DFT results

DFT (r2SCAN) run on Ti5La4Ba2O18 [R3m] finished: volume = 12.4 Å³ per atom
DFT (r2SCAN) run on SnAu2Mg7 [I4/mmm] finished: volume = 21.7 Å³ per atom
DFT (r2SCAN) run on InRh2NiB [P4/mmm] finished: volume = 13.1 Å³ per atom
r2SCAN+U run on NbCe2KO6 [C2/m] finished: volume = 15.4 Å³ per atom
DFT (r2SCAN) run on Sc4YSi4 [P2_12_12_1] finished: volume = 19.7 Å³ per atom
r2SCAN+rVV10 run on CrBa2S3 [Pnma] finished: volume = 26.7 Å³ per atom
DFT (r2SCAN) run on LuZn3As3 [P63/mmc] finished: volume = 20.9 Å³ per atom
DFT (r2SCAN) run on GaTaTi2C2 [P6_3/mmc] finished: volume = 12.8 Å³ per atom